{"compound": "CuAu-ordered Ga0.5Al0.5As", "system": "elements: metals", "method": "HSE", "minimum site-exchange energy of two unlike atoms [eV]": -0.01}
{"compound": "scandium tungsten nitride (ScWN3)", "space_group": "C2/c, #15", "method": "r²SCAN", "minimum site-exchange energy of two unlike atoms [eV]": 2.23}
{"compound": "La-Mg-Ir compound LaMg4Ir", "space_group": "Pmma, #51", "method": "r²SCAN", "minimum site-exchange energy of two unlike atoms [eV]": 1.45}
{"compound": "YCu2", "space_group": "Imma", "method": "r²SCAN", "remark": "another defect is cheaper", "minimum site-exchange energy of two unlike atoms [eV]": 2.86}
{"compound": "Fe4CoAl2", "space_group": "R-3m", "system": "elements: metals", "method": "r²SCAN", "minimum site-exchange energy of two unlike atoms [eV]": -0.45}
{"compound": "Mn-Ga compound Mn2Ga3", "space_group": "P4/m, #83", "method": "r²SCAN", "minimum site-exchange energy of two unlike atoms [eV]": 0.41}
{"compound": "C15 HfCr2", "system": "elements: metals", "method": "GGA-PBEsol", "minimum site-exchange energy of two unlike atoms [eV]": 2.54}
{"compound": "HfIr2", "space_group": "I41/amd", "method": "r²SCAN", "minimum site-exchange energy of two unlike atoms [eV]": 2.45}
{"compound": "nickel zinc germanide (Ni15Zn4Ge)", "space_group": "P4/mmm, #123", "method": "r²SCAN", "minimum site-exchange energy of two unlike atoms [eV]": -0.09}
{"compound": "calcium beryllium phosphide (CaBe2P2)", "space_group": "P-3m1, #164", "method": "r²SCAN", "minimum site-exchange energy of two unlike atoms [eV]": 4.20}
{"compound": "Ti-Sn compound Ti2Sn3", "space_group": "Cmce, #64", "method": "r²SCAN", "minimum site-exchange energy of two unlike atoms [eV]": 1.93}
{"compound": "sodium trivanadate", "space_group": "P21/m, #11", "method": "HSE", "minimum site-exchange energy of two unlike atoms [eV]": 2.63}
{"compound": "Ga2Ti5N3", "space_group": "R-3m", "method": "r²SCAN", "minimum site-exchange energy of two unlike atoms [eV]": 3.80}
{"compound": "silver cadmium indium selenide (AgCdInSe3)", "space_group": "I-42d, #122", "system": "elements: metals", "method": "r2SCAN+rVV10", "minimum site-exchange energy of two unlike atoms [eV]": 0.22}
{"compound": "Mg-Ni compound MgNi", "space_group": "Pm-3m, #221", "method": "r²SCAN", "minimum site-exchange energy of two unlike atoms [eV]": 1.18}
{"compound": "ordered Mn5Sn1.5Ge1.5", "space_group": "P-62m, #189", "method": "r²SCAN", "minimum site-exchange energy of two unlike atoms [eV]": -0.31}